Formula, Symmetry, System, Functional, Remark, Result
TiCuGe, Pnma, "r2SCAN structure, axes b < a < c", HSE06 + Boltzmann transport with a constant mean free path, not checked against measurements, "transverse Lorentz-force magnetoresistance Δρ/ρ (mean over three axes, B × MFP = 100 T nm) 1.7 %; transverse Lorentz-force magnetoresistance Δρ/ρ (mean over three axes, B × MFP = 1000 T nm) 48 %; longitudinal orbital MR (three-axis average, field × mean free path = 100 T nm) 1.1 %; longitudinal orbital MR (three-axis average, field × mean free path = 1000 T nm) 29 %"
Mn at the Σ19 (116) symmetric tilt grain boundary about [1-10] in bcc Mo, -, areal solute density 1/0.61 nm⁻², PBEsol, the same calculation in r2SCAN missed its lab check, "segregation energy at the most stable site, relative to a substitutional site in bulk Mo (negative = favorable segregation) -1.38 eV"
parallel bilayer of PtS2 on GaS midway between AbbA BcA and AbbA CaB stacking, -, "stacking sequence read from the bottom up, capital letters denote anions, lattice-matched by strain", HSE06-D3(BJ) on r2SCAN+rVV10 geometries, "not checked against measurements; sensitive to the layer spacing, which this method didn't relax", stacking energy ΔE referenced to AbbA BcA 28.58 meV per unit cell
bare Cu(111) surface, -, "ordered monolayer of the alkyne C10H18 (R-C≡CH → RCC* + ½ H2, R = octyl), 2-molecule cell, 5.21 molecules/nm²", rev-vdW-DF2, this kind of calculation missed its lab check; such changes were mostly too negative, work function shift relative to the uncoated surface -1.95 eV
clean Si(001)-(2×1) surface, -, "band of the Si-H stretch of SiH bonded to three Si (one mode per cell) at the reacting site after the step SiHCl3(g) → SiCl3* + H* (at the two atoms of one dimer (bare Si and bare Si)), simulation cell of 2.4 nm²", r2SCAN+rVV10, the product may have lower forms, average length of the stretching bonds 1.491 angstrom; Cartesian spring constant between the bonded atoms along the internuclear axis 16.3 eV/Å²
"near-interfacial V_O defect with one N atom added, a-Al2O3 on a-InGaZnO4", -, "in the amorphous Al2O3, 0.4 Å away from interface 2", HSE06, one site in one model; a metastable level; this method missed its lab check, 0/-1 trap level above the valence band edge of amorphous InGaZnO4 1.72 eV
Ru(0001)-(1×1)-H with H in all fcc hollows, -, "C atom (in C4HF6; bonded to F and 2 C) of reacted hexafluorobutadiene (turned into C4HF6 (with H from the slab, on Ru)), adsorbate coverage of 0.99 per nm²", RPBE ΔSCF on r2SCAN+rVV10 geometries, not checked against measurements; other products may be lower, "core-level C 1s binding-energy shift (relative to C bonded to 2 C and F in gaseous C4F6, after adding the adsorbate-free surface's work function) -2.48 eV"
amorphous InGaZnO4, -, "O atom (bonded to 1 Ga and 3 Zn; 2.59 Å from the defect) at an O vacancy (charge +2; the missing O was bonded to 2 Ga and 1 Zn; nearest metals Ga at 1.6 Å, Zn at 1.9 Å, Zn at 2.5 Å, Ga at 2.8 Å and Zn at 3.1 Å)", LAK on r2SCAN geometries, such values missed their lab check; a learned potential made the glass; includes a lasting rearrangement of the glass, ¹⁷O quadrupolar coupling constant C_Q 1.83 MHz
alpha-quartz SiO2, -, "O monovacancy neighboring P replacing Si, total magnetization (μB): 0 for q = +3, 1 for q = +2, metastable minimum for q = +3", DD-r2SCAN, the pair isn't bound at some charges; an unsure charge correction; such values missed their lab check, vertical emission energy for radiative electron capture at charge state +3 5.27 eV; vertical optical transition energy for hole ionization at q = +3 5.31 eV
Al substituting for Si at the (011) twin boundary in C54 TiSi2, -, "0.88 solute atoms per nm², with a the shortest axis and c the longest", PBEsol + Landauer transport, the same calculation in r2SCAN missed its lab check on pure metals' clean boundaries; the solute hardly binds there; the solute's site lies off the boundary plane; may not be converged, "excess specific resistance relative to the clean boundary 0.012 fΩ m²; area-normalized resistance 0.795 fΩ m²; mean probability of electron backscattering at the interface 32.7 %; area-normalised Landauer conductance, G/A 0.4113 ×10¹⁵ S/m²"
polar o-ZrO2 co-doped on the cation sublattice with Lu (6.25%) and Ta (6.25%), -, "zero pressure, single Zr28Lu2Ta2O64 SQS realization, lowest switching path found with all atoms free to move independently, 32 f.u.", HSE06 on r2SCAN+rVV10 geometries, not checked against measurements; its saddle is one of uniform reversal, activation barrier for ferroelectric switching 34.8 meV per formula unit
amorphous indium gallium oxide with an atomic In:Ga ratio of 1:2, -, "O atom (bonded to 1 In and 2 Ga; 2.88 Å from the defect) at an O vacancy holding one H (charge +1; as H on metal; the missing O was bonded to 2 In and 2 Ga; nearest metals Ga at 1.8 Å, Ga at 2.2 Å, In at 2.3 Å, In at 2.7 Å and Ga at 3.5 Å)", HSE06 on r2SCAN geometries, such values missed their lab check; a learned potential made the glass; includes a lasting rearrangement of the glass, ¹⁷O quadrupolar coupling constant C_Q 5.55 MHz
surface reaction SiI3CH2CHCH2* → SiI2CH2CHCH2* + I* on the Si-terminated IrSi(011) surface (axes b < a < c), -, -, optB88-vdW//rev-vdW-DF2, not checked against measurements, ΔrE for separately adsorbed species -1.88 eV
LaAlO3 crystallized in a perovskite lattice, -, "(111) epitaxial film at a biaxial misfit strain of -2%, C2/m phase", r2SCAN+rVV10, not checked against measurements; its symmetry isn't settled, effective coordination number (ECoN) of Al 6; maximum aluminum offset with respect to its site in the ideal structure 0.00 angstrom; maximum oxygen offset with respect to its site in the ideal structure 0.16 angstrom
monoclinic HfO2, "P2_1/c, monoclinic", "Sc replacing Hf, charge 0, spin 1/2, about C1 symmetry, nucleus: Sc with 7 O at 2.05 to 2.33 Å, part of the defect, 2.19 Å from the atom with the most spin", DD-PBE0 on HSE06 geometries, "a lower, rearranged state exists", spin density integrated over the atom's Voronoi cell -0.009 electrons
removal of one neutral fluorine atom from TaH2F⁺ in vacuum to leave TaH2⁺, -, -, ωB97M-V//ωB97X-D3(BJ), not checked against measurements, dissociation energy D_0 6.35 eV
α-Al2O3, "R-3c, rhombohedral", "H interstitial neighboring C replacing Al, charge -1, spin 1/2, about C1 symmetry, nucleus: Al with 6 O at 1.77 to 2.04 Å, 2.79 Å from the atom with the most spin", HSE06, this charge is never the stable one, e²qQ/h of ²⁷Al -5.77 MHz; quadrupolar asymmetry parameter ηQ 0.46; spin density integrated over the atom's Voronoi cell 0.009 electrons; PAW-sphere s spin population of the atom 0.003 electrons; p contribution to the site's PAW-sphere spin magnetisation 0.004 electrons; Nd↑ − Nd↓ in the atom's PAW sphere 0.001 electrons
amorphous 4:1:1 indium-gallium-zinc oxide, -, "O atom (bonded to 3 In and 1 Zn at 2.14 to 2.19 Å) (the lower in coupling of 2 such), melt-quench model no. 2, without defects", r2SCAN with semicore states, such values missed their lab check; a learned potential made the glass, ¹⁷O quadrupolar coupling constant C_Q 3.28 MHz
ZrSiO4, I41/amd, "N on O's site, charge 0, spin 1/2, about Cs symmetry, nucleus: Zr with 7 O at 2.13 to 2.33 Å and 1 N at 2.28 Å, 2.28 Å from the atom with the most spin", PBEsol on HSE06 geometries, the isotropic part lacks core polarization, ⁹¹Zr dipolar hyperfine term T (A∥ = a_iso + 2T) 0.42 MHz
GaAs, "F-43m, cubic", "Cu_i at the As-terminated core of the Lomer dislocation, Burgers vector 1/2⟨110⟩, line along ⟨110⟩, glide plane (001), core structure: 5/7 ring, one defect per 16.0 Å of line", r2SCAN, the crystal between the cell's cores is strongly sheared, "shortest bond length of Cu at the dislocation core in the -1 charge state 2.35 angstrom; Loewdin partial charge of the copper atom at the dislocation core, for overall defect charge -1 0.72 e; distance of the lowest-energy site from the dislocation core centre, charge state -1 3.7 angstrom; excess Voronoi volume of its most stable site in the clean dislocation core, for charge state -1 11.6 %"
gas-phase NH3 elimination from Rh(NH3)⁺ leaving bare Rh⁺, -, -, ωB97M-V//ωB97X-D3(BJ), not checked against measurements; an atom's spin-orbit lowering may be too small, dissociation energy D_0 2.15 eV
wurtzite-structure GaN with 12.5% cation-site occupancy by hafnium and 4.17% charge-compensating metal-site vacancies, -, "zero pressure, single Ga40Hf6N48 SQS realization, lowest switching path found with all atoms free to move independently, 48 f.u.", r2SCAN+rVV10, -, transition-state cell volume normalized per cation site 23.81 Å³; transition-state c/a ratio 1.617; calculated electronic band gap (at the transition state) 1.93 eV
amorphous Si3N4 with 4.3 F and 4.3 NH per nm², -, "reaction N-H* + HfCl4 → N-HfCl3* + HCl, 1.16 nm² cell, gas at 10 Pa", transition-state theory on HSE06-D3(BJ)//r2SCAN+rVV10, not checked against measurements; its edge-sharing tetrahedra may be unusually reactive; one patch of a glass that a learned potential made; the slab has a lower form; with estimated vibrations, −kB d ln k_des/d(1/T) of the gaseous product at 250 °C 0.34 eV; log10(k_des/s⁻¹) of the gaseous product at 250 °C 11.5
amorphous 1:3:2 indium-gallium-zinc oxide, -, "O atom (neighbours Ga at 1.93 Å (which has 4 O), Ga at 1.96 Å (3 O), Ga at 2.01 Å (4 O), In at 2.41 Å (5 O); 2.36 Å from the defect) at an O vacancy (charge 0; the missing O was bonded to 3 Ga; nearest metals Ga at 1.4 Å, Ga at 1.7 Å, Ga at 2.1 Å, Ga at 3.5 Å and Ga at 3.5 Å)", LAK with a full core hole on r2SCAN geometries, such values missed their lab check; a learned potential made the glass, "O K-edge XANES onset shift (same atom, with defect minus without) -0.20 eV; shift in the center of gravity of the O K-edge absorption relative to the same atom without the defect -0.33 eV"
the gas-phase oxidative addition Ir(acac)(cod) + H2O → IrH(acac)(cod)(OH), -, "acac: acetylacetonate, cod: 1,5-cyclooctadiene", PBE0-D3(BJ)//ωB97X-D3(BJ), the same calculation in ωB97M-V missed its lab check on transition metals' reaction enthalpies, enthalpy change from reactants to products at 298 K 45.7 kJ/mol
isolated system of one neutral vanadium atom and one neutral zinc atom, -, lowest-energy electronic state found, scalar-relativistic r2SCAN, -, energy of the HOMO with the atoms 0.25 Å apart -5.00 eV; energy of the HOMO with the atoms 0.3 Å apart -5.67 eV; energy of the HOMO with the atoms 0.35 Å apart -5.49 eV; energy of the HOMO with the atoms 0.4 Å apart -5.95 eV; energy of the HOMO with the atoms 0.45 Å apart -5.16 eV; energy of the HOMO with the atoms 0.5 Å apart -3.95 eV
B in place of one Si atom in the top plane of the Co/Si-terminated CoSi(100) surface, -, -, r2SCAN+rVV10 on rescaled rev-vdW-DF2 geometries, the same calculation in rev-vdW-DF2 missed its lab check on pure metals; the slab may have a lower magnetic state; the clean slab may be magnetic, formation energy of substitutional B at the Si site relative to BH3(g) − 3/2 H2(g) and Si(s) 0.37 eV
hydrogenated amorphous silicon carbonitride (SiCN:H) with 39% H (modelled as Si36N22C28H54), -, "reaction Si-CH3 + HF → Si-F + CH4 of one molecule with one Si-CH3 bond, at one 1.85 Å bond picked for a low product, with the attacked Si bonded to 2 N and 2 C, and the leaving C to 3 H and 1 Si at angles of 108°, 110° and 114° to the bond", PBE0-D3(BJ) on r2SCAN+rVV10 geometries, "barely checked against measurements; the glass is a bond-switching model; probably about 0.2 eV too low, to judge by coupled cluster on molecules; the highest of 2 saddles", energy of the activated complex relative to the free gas and the bare glass 1.85 eV; ETS − E(lowest state of the molecule beside the bond) 1.89 eV
the reaction Ti(N(CH3)2)2Cp(NH)* + H* → Ti(N(CH3)2)Cp(NH)* + HN(CH3)2* on N/Ti-terminated TiN(100), -, -, harmonic transition-state theory on optB88-vdW//rev-vdW-DF2, the same calculation in rev-vdW-DF2 missed its lab check on barriers, "log10 of the forward rate constant in s⁻¹ at 200 °C, per site at unit coverages -0.6; log10 of the forward rate constant in s⁻¹ at 300 °C, per site at unit coverages 1.7; log10 of the forward rate constant in s⁻¹ at 400 °C, per site at unit coverages 3.3; log10 of the reverse rate coefficient in s⁻¹ per surface site at 300 °C, for unit coverages of the reacting species -7.5"
amorphous 1:2:1 indium-gallium-zinc oxide, -, "O atom (bonded to 1 In, 1 Ga and 2 Zn; 2.28 Å from the defect) at an O vacancy holding two H (charge +2; as one H on metal and a hydroxyl; the missing O was bonded to 1 Ga and 3 Zn; nearest metals Zn at 1.8 Å, Zn at 1.9 Å, Zn at 2.1 Å, Ga at 2.4 Å and In at 3.4 Å)", HSE06 on r2SCAN geometries, such values missed their lab check; a learned potential made the glass, ¹⁷O quadrupolar coupling constant C_Q -2.43 MHz
polar Pca2₁ Hf0.5Zr0.5O2 containing Y on 18.8% of cation sites together with compensating O-site vacancies on 4.69% of O sites, -, "cell and ions relaxed to zero stress, single Hf13Zr13Y6O61 SQS cell", r2SCAN+rVV10, the polar phase is strongly distorted; a more distorted form of the stress-free polar phase is lower, "volume/cation 34.41 Å³; average anion off-centring along the polar direction, relative to the fluorite sites 0.205 angstrom"
interstitially incorporated N2 molecule in amorphous indium-gallium oxide (In:Ga molar ratio of 1:5), -, "average over void-adjacent sites, EF = EC, referenced to gas-phase N2", HSE06 (relaxed in HSE06), a learned potential made the glass; not checked against measurements; without dispersion, E^f (q = 0) 1.36 eV